First-principles data

The (121) surface of YAlS3 in Pnma (ending in S (out of 3 S) over 2 S (out of 3 S) and S) was studied in r²SCAN, where its average surface stress (fxx + fyy)/2 (positive in tension) equals 0.8 N/m. Within r²SCAN, the (10-12) surface of C14 MgIr2 (outermost layer Mg, subsurface 2 Ir, Mg and Ir) is found to have an average surface stress (fxx + fyy)/2 (positive in tension) of 1.7 N/m. Within r²SCAN+rVV10, the (1 -1 1) surface of C18H36La2O18S6 in P-1 (outermost layer HO (out of CH3O2S), subsurface 2 H, C, CH, O, HOS, CO, CH2OS (out of CH3O2S) and H) is found to have an average surface stress (fxx + fyy)/2 (positive in tension) of 0.3 N/m. Within r²SCAN, the (10-10) surface of CaNi2Si in P6_3/mmc (outermost layer half a layer of Si, subsurface CaNi2) is found to have an average surface stress (fxx + fyy)/2 (positive in tension) of -0.1 N/m. The (1 0 0) surface of Cd2Sn2SbAs3 in C2 (outermost layer half a layer of As, subsurface CdSn) was studied in r²SCAN+rVV10, where its average surface stress (fxx + fyy)/2 (positive in tension) equals 0.9 N/m. The (1 1 1) surface of SnGeF6 in Fm-3m (outermost layer half a layer of Sn, subsurface 3 F) was studied in r²SCAN, where its average surface stress (fxx + fyy)/2 (positive in tension) equals 0.6 N/m. Within r²SCAN, the (1 1 0) surface of YAg in Pm-3m (outermost layer YAg, subsurface YAg) is found to have an average surface stress (fxx + fyy)/2 (positive in tension) of 1.0 N/m. Within r²SCAN, the (01-12) surface of Sr3GaRhO6 in R-3c (outermost layer half a layer of SrGa, subsurface O) is found to have an average surface stress (fxx + fyy)/2 (positive in tension) of 0.2 N/m.